DFT results

NaBe4As3 [P4/mmm, #123] by GAM (remark: without LO-TO splitting) -> highest zone-center phonon 558 cm⁻¹